Calculated properties

When N5 Nb2 Ti3 (R-3m) (under biaxial strain of -3.6% in the (10-10) plane, other dimensions fixed) is calculated with GGA-PBE, the avg. NN distance rNN is 2.084 angstrom, the minimum first-shell distance around Nb is 2.140 angstrom and the maximum first-shell bond length around niobium is 2.171 angstrom. We ran GGA-PBE on a freestanding sheet of In2 Se1 Te1 (in-plane εxx = εyy = -1%) and found that its avg. NN distance rNN is 2.770 angstrom, its thickness t measured between outermost atomic centres is 5.521 angstrom, its minimum first-shell distance around Te is 2.840 angstrom and its maximum first-shell bond length around tellurium is 2.840 angstrom. When Al1 C2 Nb3 (P6_3/mmc) (under biaxial strain of +2% in the (0001) plane, other dimensions fixed) is calculated with r²SCAN, the avg. NN distance rNN is 2.329 angstrom, the minimum first-shell distance around C is 2.200 angstrom and the maximum first-shell bond length around carbon is 2.263 angstrom. When As2 Ge2 Te5 (P-3m1) ([11-20] axis strained by +1%, remaining dimensions unchanged) is calculated with rev-vdW-DF2, the avg. NN distance rNN is 2.915 angstrom, the minimum first-shell distance around Ge is 2.955 angstrom and the maximum first-shell bond length around germanium is 2.997 angstrom. When yttrium zirconate (Fd-3m) (under biaxial strain of -2.4% in the (001) plane, other dimensions fixed) is calculated with r²SCAN, the avg. NN distance rNN is 2.106 angstrom, the minimum first-shell distance around O is 2.057 angstrom and the maximum first-shell bond length around oxygen is 2.236 angstrom. We ran GGA-PBE on YGa3N4 (Pm) (on the lattice of InGa3N4) and found that its avg. NN distance rNN is 1.968 angstrom and its average nearest-neighbor distance at the 4-coordinate Y site is 2.185 angstrom. When Ag1 La5 Pb3 (P6_3/mcm) (under biaxial strain of +2.4% in the (10-10) plane, other dimensions fixed) is calculated with r²SCAN, the avg. NN distance rNN is 3.336 angstrom, the minimum first-shell distance around La is 3.205 angstrom and the maximum first-shell bond length around lanthanum is 3.762 angstrom. When Ga1 In3 Se4 (P3m1) (under biaxial strain of +2% in the (0001) plane, other dimensions fixed) is calculated with PBE+D3(BJ), the avg. NN distance rNN is 2.637 angstrom, the minimum first-shell distance around In is 2.638 angstrom and the maximum first-shell bond length around indium is 2.802 angstrom. When high quartz (silica) (under +1.2% shear between [0001] and [11-20]) is calculated with GGA-PBEsol, the avg. NN distance rNN is 1.617 angstrom, the minimum first-shell distance around Si is 1.617 angstrom and the maximum first-shell bond length around silicon is 1.618 angstrom. When Hf1 O6 Pb2 Ti1 (P4mm) (under biaxial strain of +2% in the (001) plane, other dimensions fixed) is calculated with GGA-PBEsol, the avg. NN distance rNN is 2.056 angstrom, the minimum first-shell distance around Ti is 1.749 angstrom and the maximum first-shell bond length around titanium is 2.001 angstrom. We ran r²SCAN on Ga2AlAsSb2 (Imm2) (-3% biaxial strain in the (001) plane, other dimensions held) and found that its avg. NN distance rNN is 2.519 angstrom, its minimum first-shell distance around Ga is 2.468 angstrom and its maximum first-shell bond length around gallium is 2.581 angstrom. When Bi1 Ta1 Te4 (Pmn2_1) (under biaxial strain of +1.6% in the (001) plane, other dimensions fixed) is calculated with PBE+D3(BJ), the avg. NN distance rNN is 2.829 angstrom, the minimum first-shell distance around Te is 2.694 angstrom and the maximum first-shell bond length around tellurium is 3.151 angstrom.